AlFe₂Mo in Fm3̄m, No. 225 was studied in DFT-PBEsol (remark: not the ground state), where its calculated band gap equals 0.00 eV.